Computed values

single Ca atom on freestanding monolayer 1H-MoS2 with one Mo and three adjacent S atoms removed from the upper face, adsorption from the upper side, relaxed by r²SCAN+rVV10 (remark: this method missed its lab check) -> height above the sheet's mid-plane 1.11 Å
clean (-111) surface of monoclinic HfO2, ordered monolayer of the sulfonic acid C10H5F17O3S (R-SO3H → RSO3* + H*, R = 1H,1H,2H,2H-perfluorodecyl, H* on a surface anion), 3.44 molecules per square nanometre, with 3 in the computational cell by rev-vdW-DF2 (remark: this kind of calculation missed its lab check; such tilts were far too large) -> mean tilt of the tails from the surface normal 35.3 degrees
(OH + H)/Ge(100)-(2×1) with one pair on every dimer and all pairs oriented alike along the row, band of the O-H stretch of OH bonded to Ge (2 modes per cell) at the reacting site after the step O-H* + MoO2Cl2 → O-MoO2Cl* + HCl, supercell cross-section 1.3 nm² by rev-vdW-DF2 (remark: not checked against measurements; the product may have lower forms) -> infrared intensity (per cell, field normal to the surface) 42 km/mol
one F atom replacing one O atom in amorphous In-Ga-Zn oxide (In:Ga:Zn atomic ratio 4:2:3), charge +1, as a fluoride ion, with F bonded to In at 2.16 Å, Zn at 2.29 Å, In at 2.34 Å, In at 2.38 Å by r2SCAN meta-GGA (remark: a learned potential made the glass) -> highest harmonic wavenumber of the defect's atoms, with the host held 380 cm-1, Bader charge of that F -0.81 e
uncharged 180° domain wall in a CuInP2S6-type monolayer of CuInP2S6, at -2% biaxial strain, started between two rows of mobile ions, two walls per 4 cells by DFT (PBEsol) (remark: not checked against measurements; the wall may be at a saddle, and functionals differ widely) -> wall energy (negative if stripes are preferred) -6.64 meV/Å, wall width (from the steepest gradient between rows) 5.2 Å, peak polar displacement between the walls as a share of the uniform layer's 1
bare TaC (100) substrate, surface Ta atom (bonded to 5 C; 0.2 Å below the surface's top heavy atom; one of 13 alike) by r²SCAN on r²SCAN+rVV10 geometries -> Bader charge of Ta (ground state) 1.89 e, Bader charge of Ta (with the core hole, counting its charge) 1.36 e
a free-standing (111) film of 5 cation layers cut from monoclinic (P21/c) ZrO2, with 1 NH3 taken up on each face per 49 Å² cell by r²SCAN+rVV10 (remark: not checked against measurements; sensitive to the arrangement of H) -> magnitude of the difference between its faces' vacuum levels 0.00 eV, change in ionisation energy from the bare film (from the bulk band edge, mean of both faces) -1.14 eV
free-standing monolayer 1T-PtS2 by HSE06 hybrid DFT (remark: such values missed their lab check) -> valence band maximum relative to the vacuum level -7.02 eV
the gas-phase dissociative ionization e⁻ + Ru(NMe2) → Ru + NMe2⁺ + 2 e⁻ by r²SCAN-D4//ωB97X-D3(BJ) (remark: not checked against measurements; an atom's spin-orbit lowering may be too small; a ground state's spin is unsure; the ion is taken intact, though it has a lower isomer) -> thermochemical threshold energy at 0 K 10.91 eV
solid Zr(C8H13O3)4 (C8H13O3 has SMILES CC([O-])=CC(=O)OC(C)(C)C), molecular crystal in the I41/a structure, primitive cell of 2 formula units by rev-vdW-DF2 (remark: this method missed its lab check on differences between like compounds; this functional's sublimation energies depend on the pseudopotentials) -> static sublimation energy (no vibrations) 198.4 kJ/mol, sublimation enthalpy at 298 K 194.2 kJ/mol, energy to separate the crystal into unrelaxed molecules 203.1 kJ/mol, energy change of a free molecule on relaxing from its shape in the crystal -4.6 kJ/mol
an isolated pair of neutral Zn and Mo atoms, lowest electronic state found, relative to the separate atoms by scalar-relativistic r²SCAN (remark: not checked against measurements) -> interaction energy (1.3 Å apart) 36.87 eV, interaction energy (1.4 Å apart) 24.66 eV, interaction energy (1.5 Å apart) 16.66 eV, interaction energy (1.6 Å apart) 11.22 eV, interaction energy (1.8 Å apart) 5.115 eV, interaction energy (2 Å apart) 1.961 eV
amorphous Si3N4 with 4.3×10¹⁴ cm⁻² NH2 and 4.3×10¹⁴ cm⁻² NH, HfCl4 adsorbed on a full inhibitor layer of butyltrihydroxysilane (bound by Si(nBu)(OH)3 + NH2* → SiC4H11O3* + NH3; 3.4 per nm²), surface cell area 1.16 nm², p = 10 Pa by transition-state theory on optB88-vdW//r²SCAN+rVV10 (remark: not checked against measurements; it binds more strongly between the inhibitors; one patch of a glass that a learned potential made; rates may be too high at low temperature; the slab has a lower form; with estimated vibrations) -> log10 of the equilibrium fractional coverage by the intact molecule, ignoring reactions (250 °C) -4.8
amorphous Ga2O3, Ga atom (bonded to 5 O; 3.81 Å from the defect) at interstitial H (charge -1; as H on metal; nearest metals Ga at 1.6 Å, Ga at 2.3 Å, Ga at 2.6 Å, Ga at 2.7 Å and Ga at 3.1 Å) by r2SCAN meta-GGA (remark: such values missed their lab check; a learned potential made the glass; usually not the lowest form at this charge; includes a lasting rearrangement of the glass) -> quadrupole coupling C_Q of ⁷¹Ga -18.4 MHz, field-gradient asymmetry η 0.41
body-centered cubic Ta, substitutional ruthenium impurity (Ru_Ta) by DFT (PBEsol) (remark: this method missed its lab check) -> isotropic principal value of the elastic dipole (positive if it expands the crystal) -6.7 eV
fluorinated bixbyite Y2O3(111), with 3.1 F per nm², reaction Y(hfac)3* → Y vacancy + Y(hfac)3(g) at a top Y atom (originally bonded to 3 O and 3 F), 1.94 nm² cell by ωB97M-V//r²SCAN+rVV10 (remark: not checked against measurements; a state may be metastable) -> desorption energy of the etch product 6.49 eV
pristine NiSi(010) in the Pnma setting with b as the smallest lattice parameter, C atom (bonded to 3 H and C; one of 2 alike) of intact adsorbed HNEt2, coverage 0.89 × 10¹⁴ cm⁻² by RPBE ΔSCF on r²SCAN+rVV10 geometries (remark: its lab check passed, but had no case like this; the thin slab distorts; the surface is metastable, as it has a lower form; the hole is probably overscreened in this small cell) -> core-level C 1s binding energy (from the Fermi level, calibrated to one measured line) 285.45 eV
gas-phase reaction La(OiPr)3 → La(OH)(OiPr)2 + propene by r²SCAN-D4//PBE0-D3(BJ) (remark: not checked against measurements) -> activation enthalpy at 298 K (one step) 263.1 kJ/mol
As dangling bond (backed by one As, one Ga and one In) with added F near the interface of Al2O3 on As-terminated In0.5Ga0.5As(001), 0.9 Å beneath the top (001) surface of In0.5Ga0.5As, As-terminated, in contact with Al2O3, interface 1 by HSE06 hybrid DFT (remark: one site in one model; a lower structure may be missing; the passivant doesn't stay bonded at the defect; the defect moves or rebonds away from this site; this method missed its lab check) -> transition level above valence band of In0.5Ga0.5As (-1/-2) 0.35 eV
the reaction 2 Al(CH3CH(CH2)CH3)3(g) + Ir(C2H4)2Cp(g) → IrAl(s) + AlCp(g) + 6 CH3C(CH2)CH3(g) + 2 C2H4(g) + 3 H2(g) by rev-vdW-DF2 (remark: this method missed its lab check, putting depositions too far uphill) -> electronic reaction energy 2.94 eV, reaction free energy with each gas at 1 bar (200 °C) -4.43 eV, reaction free energy with each gas at 1 bar (300 °C) -5.76 eV, reaction free energy with each gas at 1 bar (400 °C) -7.08 eV
Cu adatom on Cu(100), no reaction with the surface by DFT (PBEsol) (remark: the same calculation in r2SCAN+rVV10 missed its lab check) -> binding energy against the free atom (positive if bound) 3.36 eV
polar orthorhombic (Pca21) HfO2 with Zr on 50% of the cation sites, with the dopants filling adjacent cation planes in turn, normal to the polar phase's a axis, stress-free, Hf16Zr16O64 cell, uniform polarization reversal with oxygen crossing the cation planes, through Pbcm by DFT-LDA (remark: not checked against measurements) -> switching barrier 148.2 meV per formula unit, energy of the reversed state relative to the start, with the dopants left in place 0.0 meV per formula unit, spontaneous polarization (half the charge switched along c) 66.6 μC/cm²
gaseous Ru(cyclo[C(CH(CH3)2)CHCHC(CH2)CHCH])(tmm), tmm: trimethylenemethane by ωB97M-V//ωB97X-D3(BJ) -> ground-state spin multiplicity 2
zinc-blende AlP (space group F-43m), N on P's site, neutral, 1e20 defects/cm³ by HSE06 (partly with r²SCAN force constants) + T-matrix and Boltzmann transport (remark: the same calculation in r2SCAN missed its lab check) -> lattice thermal conductivity at 300 K (free paths limited by boundaries to 20 nm) 11.3 W/(m K), lattice thermal conductivity at 300 K (free paths limited by boundaries to 100 nm) 24.8 W/(m K), lattice thermal conductivity at 300 K (free paths limited by boundaries to 1000 nm) 48.2 W/(m K)
the gas-phase dissociation HfClBr2 → HfBr2 + Cl by r²SCAN-D4//ωB97X-D3(BJ) (remark: not checked against measurements) -> bond dissociation energy at 0 K 5.40 eV
hydroxylated wurtzite ZnO(0001) with 5.6 bridging OH/nm², reaction O-H* + AlCl3 → O-AlCl2* + HCl (first ligand exchange), periodic surface cell, 1.08 nm² by ωB97M-V//r²SCAN+rVV10 (remark: r2SCAN+rVV10 missed its lab check on barriers; the polar slab has an unscreened field) -> activation barrier (from an intermediate) 2.20 eV, transition-state energy (relative to the separated reactants) -2.20 eV, reverse barrier (from an intermediate) 1.69 eV
short-circuited W(110)/Hf0.5Zr0.5O2(001)/W(110) capacitor with a polar Pca2_1 film, 8 cation planes thick, ordered alloy, bcc W strained to fit the film, abrupt single-domain model, polarization counted from cubic fluorite, with 1 O removed for each outermost cation at its top interface by PBEsol with a finer k-mesh on r²SCAN+rVV10 geometries (remark: not checked against measurements) -> energy difference between the polarities (polarized up minus down) 0.43 J/m²
amorphous indium gallium zinc oxide with an atomic ratio of In:Ga:Zn = 2:1:1, O atom (bonded to 1 In, 1 Ga and 2 Zn; 3.27 Å from the defect) at an O vacancy holding one H (charge +1; as H on metal; the missing O was bonded to 1 In, 1 Ga and 1 Zn; nearest metals Ga at 1.8 Å, In at 2.3 Å, Zn at 2.6 Å, Ga at 3.3 Å and Zn at 3.5 Å) by r2SCAN meta-GGA (remark: such values missed their lab check; a learned potential made the glass) -> quadrupole coupling C_Q of ¹⁷O 3.58 MHz, field-gradient asymmetry η 0.56
Sr_Hf–V_O complex at the 180° (010) domain wall in orthorhombic Pca2_1 Hf0.5Zr0.5O2, for a complex in the 0 charge state at (0, 0, 0) and (0.25, -0.25, -0.25) of the nonpolar parent cell, one per 53 Å² of wall, 3-fold oxygen site, cation layers alternating along c, tetragonal distortion inverted, polar layers in registry, Pbca-like wall advancing as O moves through the cation plane by PBEsol on r²SCAN+rVV10 geometries (remark: not checked against measurements) -> barrier for the same area of wall without the defect 0.729 eV
regular Si-Si bond near the SiO2/Si0.5Ge0.5(001) interface with Si0.5Ge0.5 strained to Si, 1.6 Å into the Si0.5Ge0.5 from interface 1, total charge 0, reaction: among the atoms of Si-Si + H2O, a step that breaks Si-Si and O-H and forms Si-O, Si-H and Si-O by r2SCAN meta-GGA (remark: one path at one site in one model; a more direct path may be much lower; only H's modes are counted; not checked against measurements) -> zero-point correction to the forward barrier (with hydrogen) -0.168 eV, zero-point correction to the forward barrier (with deuterium) -0.119 eV, zero-point correction to the reverse barrier (with hydrogen) -0.062 eV, zero-point correction to the reverse barrier (with deuterium) -0.044 eV, zero-point correction to the reaction energy (with hydrogen) -0.106 eV, zero-point correction to the reaction energy (with deuterium) -0.075 eV
the gas-phase reaction Cr(dmp)3 → Cr(dmp)2 + dmp, dmp: 3-dimethylaminopropyl by r²SCAN-D4//PBE0-D3(BJ) (remark: not checked against measurements) -> bond dissociation enthalpy at 298 K 166.1 kJ/mol
nitrogen adatom on fluorine-precovered ruthenium (0001) (11.8 × 10¹⁴ F atoms/cm²), cell cross-section 1.02 nm^2 by optB88-vdW//rev-vdW-DF2 (remark: the same calculation in rev-vdW-DF2 missed its lab check on clean surfaces) -> formation energy (against NH3(g) and H2(g)) 0.67 eV, change in adsorption energy from the clean surface (positive if weaker) 1.05 eV
amorphous In-Ga-Zn oxide (In:Ga:Zn = 2:2:1), O atom (bonded to 2 In and 1 Zn; 2.97 Å from the defect) at interstitial H (charge -1; as H on metal; nearest metals In at 1.9 Å, In at 2.0 Å, Zn at 2.5 Å, Ga at 2.7 Å and Zn at 3.1 Å) by HSE06 on r²SCAN geometries (remark: such values missed their lab check; a learned potential made the glass; usually not the lowest form at this charge; includes a lasting rearrangement of the glass) -> quadrupole coupling C_Q of ¹⁷O 5.10 MHz